Computed values

1. InAlS3 (#8), isolated sheet, 2-layer: r²SCAN+D4 (remark: doubtful) electron affinity (EA) 5.38 eV
2. SrFe2As2(101) slab (#139), slab thickness = 11.3 Å: DFT (PBE) (remark: doubtful) surface energy per unit area 1.24 J m-2
3. Mn (Fm-3m), (001) surface, 13.8 Å film: r2SCAN meta-GGA (remark: doubtful) surface energy per unit area 3.71 J m-2
4. ZrCuSiAs(100) slab (#129), slab thickness = 5.5 Å: optB88-vdW work function 4.52 eV